Simulation summary

Crystal; System; Functional; Remark; Quadrupole coupling C_Q of ¹⁷O [MHz]; Field-gradient asymmetry η
a-InGaZnO₄ at a low density of 5.24 g/cm³; O atom (bonded to 1 In, 1 Ga and 1 Zn at 1.83 to 2.05 Å) (the lower in coupling of 2 such), quenched structure 7, no defects; r2SCAN; "such values missed their lab check; a learned potential made the glass"; -5.37; 0.83